First-principles data

compound	system	theory	O-H distance in the transition state (breaking bond) [Å]	O-H distance in the transition state (forming bond) [Å]	magnitude of the transition state's imaginary frequency (rigid slab) [cm-1]	net Bader charge on the adsorbate in the transition state [e]	zero-point correction to the forward barrier [eV]
acac_ad + HCOOH_ad → Hacac_ad + HCOO_ad on the (110) surface of Mo	Hacac: acetylacetone (enol), acac: acetylacetonate	rev-vdW-DF2	1.44	1.11	669	-2.65	-0.12